Calculated properties

Compound & Space group & System & Theory & Remark & Result \\
\hline
Mg3Ag4 & R-3 & - & r²SCAN & - & V/N 17.9 Å³/atom \\
WNi2 & Immm & (001) surface plane, NSP calculation & r²SCAN & - & surface energy per unit area 2.95 J/m2 \\
Mn16Si15O44(PO4) & P1 & - & r2SCAN+U & the magnetic order is undecided & magnetic moment 0.00 μ_B/atom \\
RhBiSb & P21/c & - & r2SCAN+rVV10 & - & formation enthalpy -0.38 eV atom⁻¹ \\
Na3SbSe3 & P213 & (100) surface plane & band alignment in G0W0 (on r2SCAN's bands) & about 0.6 eV more on a face of like energy & G0W0 ionization potential 5.82 eV; E_vac − E_CBM (G_0W_0) 2.53 eV; hole driving force for water oxidation (G0W0, pH 7) 0.57 eV \\
Zn2TiO4 & P4322 & interstitial Li & the study of a defect (r2SCAN, against HSE06's band edges, with one trapped carrier's self-interaction removed) & - & ΔH_f of the defect at E_F = E_VBM + E_g/2 in its most favorable growth limit 0.54 eV; midgap interstitial formation energy E_form relative to the elemental phase -1.53 eV \\
Mg14AlSb & P-6m2 & - & r²SCAN & - & V/N 22.1 Å³/atom \\
ordered Hg0.5Zn0.5S & R3m & - & HSE06+D3 & - & V/N 21.9 Å³/atom \\
Ti2IrGa3 & P63/mmc & (10-14) surface plane & r²SCAN & - & surface energy per unit area 1.70 J/m2 \\
TiSn3O8 & Immm & - & HSE06+D3 & - & formation enthalpy -2.12 eV atom⁻¹ \\
ordered Hf0.5Zr0.5O2 & P21/c & - & r2SCAN+rVV10 & - & degree of elongation of the equilibrium particle shape 1.17; Wulff shape flatness 1.005; relative area of the most exposed facet family in the Wulff construction 29 %; weighted surface energy of the Wulff shape 1.66 J/m2; 5 nm particle formation energy -3.602 eV atom⁻¹; ECS sphericity 0.94 \\
Y5Ru2 & C2/c & (100) surface plane & r²SCAN & - & surface energy per unit area 1.10 J/m2 \\
NaBiO2 & C2/c & - & an optimally tuned hybrid (PBE-based, with a spin-orbit correction) & - & min. direct gap minus E_g (optimally tuned hybrid DFT) 0.00 eV \\
Pb3GeO5 & P21 & - & r²SCAN & - & calculated density 8.28 g cm⁻³; cohesive energy E_c 4.42 eV atom⁻¹ \\
BiSe2 & C2/m & - & r2SCAN+rVV10 & - & modulus of rigidity (G) 15 GPa; modulus of elasticity in tension 40 GPa \\
ZnBeTe2 & P-4m2 & - & r2SCAN+rVV10 & - & formation enthalpy -0.48 eV atom⁻¹ \\